DFT results

- PtCoGe, (010)-oriented film, with a thickness of about 9 Å, orientation given in the ordered crystal's own axes: optB88-vdW DOS near E_F (about ±0.2 eV) 0.885 states/eV per atom
- hexagonal Sc4C2SbTe [P-6m2]: r²SCAN+SOC DOS near E_F (about ±0.2 eV) 0.282 states/eV per atom
- orthorhombic WIr2Al8 [Immm], (001) facet, 16.5 Å thick film: r²SCAN+SOC DOS near E_F (about ±0.2 eV) 0.330 states/eV per atom
- Rh3Pt [P63/mmc], (0001) surface, 6.6 Å film: DFT (PBEsol) DOS near E_F (about ±0.2 eV) 1.840 states/eV per atom
- Ta2Al, (101)-oriented film, thickness: approx. 10 Å: DFT (PBEsol) DOS near E_F (about ±0.2 eV) 0.835 states/eV per atom
- tetragonal MgIr8 [I4/mmm], (110) facet, 11.5 Å thick film: r2SCAN meta-GGA DOS near E_F (about ±0.2 eV) 1.057 states/eV per atom
- Ir3Rh, (111) film, about 9 Å thick, with Zr for the outermost Rh: HISS (remark: doubtful) DOS near E_F (about ±0.2 eV) 0.603 states/eV per atom
- rhombohedral CaMgAu2 [R-3m], (11-20) facet, 7.0 Å thick film: DFT (PBEsol) DOS near E_F (about ±0.2 eV) 0.404 states/eV per atom
- hexagonal TaW3N4 [P-6m2], (11-20) facet, 5.7 Å thick film: r2SCAN meta-GGA DOS near E_F (about ±0.2 eV) 0.457 states/eV per atom
- Ir8Ni [I4/mmm]: N12 DOS near E_F (about ±0.2 eV) 1.148 states/eV per atom
- Ti2MoAl3 [Cmmm], (100) surface, 8.1 Å film: HSE12 DOS near E_F (about ±0.2 eV) 0.267 states/eV per atom
- monoclinic Sc2Al3Ge2 [C2/m]: r²SCAN+SOC DOS near E_F (about ±0.2 eV) 0.306 states/eV per atom
- orthorhombic AgCu3 [Imma], (110) facet, 7.9 Å thick film: r2SCAN meta-GGA DOS near E_F (about ±0.2 eV) 0.317 states/eV per atom
- monoclinic NbMo5 [C2/m]: BEEF-vdW DOS near E_F (about ±0.2 eV) 0.549 states/eV per atom
- tetragonal SrNi2Ga2 [I4/mmm], (101) facet, 11.5 Å thick film: DFT (PBEsol) DOS near E_F (about ±0.2 eV) 0.571 states/eV per atom
- cubic Mg2NiAg [Fm-3m], (110) facet, 8.9 Å thick film: HLE17 DOS near E_F (about ±0.2 eV) 0.404 states/eV per atom